Simulation summary

At the r²SCAN level, C9H15N5O3 [P-1, #2] shows a r2SCAN-calculated gap in the absence of spin-orbit effects of 1.73 eV.
At the r²SCAN level, Ag3SeF [P21/c, #14] shows a r2SCAN-calculated gap in the absence of spin-orbit effects of 0.23 eV.
According to r²SCAN, γ-bismuth tungstate has a r2SCAN-calculated gap in the absence of spin-orbit effects of 2.57 eV.
According to r²SCAN, C7H4AgNO5 [P21/c, #14] has a r2SCAN-calculated gap in the absence of spin-orbit effects of 2.09 eV.
At the r²SCAN level, C21H15FO2S [P21, #4] shows a r2SCAN-calculated gap in the absence of spin-orbit effects of 2.93 eV.
According to r²SCAN, Cs2Li2TiSe4 [C222, #21] has a r2SCAN-calculated gap in the absence of spin-orbit effects of 2.19 eV.
At the r²SCAN level, calcium dodecahydro-closo-dodecaborate [C2/c, #15] shows a r2SCAN-calculated gap in the absence of spin-orbit effects of 5.53 eV.
At the r²SCAN level, perovskite strontium hafnium sulfide [Pnma, #62] shows a r2SCAN-calculated gap in the absence of spin-orbit effects of 1.02 eV.
According to r²SCAN, CaSn2O2(PO4)2 [Fddd, #70] has a r2SCAN-calculated gap in the absence of spin-orbit effects of 3.34 eV.
According to r²SCAN, K3NaV2O7 [C2/m, #12] has a r2SCAN-calculated gap in the absence of spin-orbit effects of 3.83 eV.
According to r²SCAN, CsAsPo2 [R-3m, #166] has a r2SCAN-calculated gap in the absence of spin-orbit effects of 0.31 eV.
According to r²SCAN, Cs2SnSb2 [Ibam] has a r2SCAN-calculated gap in the absence of spin-orbit effects of 0.86 eV.